Computed values

InGaZnO₄ in a low-density amorphous state at 5.24 g/cm³, O atom (bonded to 1 Ga and 2 Zn at 1.80 to 1.95 Å), quenched sample no. 3, free of defects / LAK on r²SCAN geometries (remark: such values missed their lab check; a learned potential made the glass; the sign means little, as η is near 1) / quadrupole coupling C_Q of ¹⁷O -3.36 MHz
amorphous HfO2 with 6.7 OH per nm², reaction O-[C3H9Si]* + HfCpCl3 → O-Hf(C5H5)Cl2* + [C3H9Si]Cl (HfCpCl3 = trichloro(cyclopentadienyl)hafnium) at a full inhibitor layer of (dimethylamino)trimethylsilane (bound by SiMe3(NMe2) + H* → SiC3H9* + C2H7N; 2.5 per nm²), less one molecule per cell,, 1.19 nm² cell, gas at 10 Pa / transition-state theory on optB88-vdW//r²SCAN+rVV10 (remark: not checked against measurements; one patch of a glass that a learned potential made; with estimated vibrations) / log10 of the net rate per site in s⁻¹, ignoring competing reactions (150 °C) -13.1 / log10 of the net rate per site in s⁻¹, ignoring competing reactions (250 °C) -10.8 / log10 of the net rate per site in s⁻¹, ignoring competing reactions (350 °C) -9.5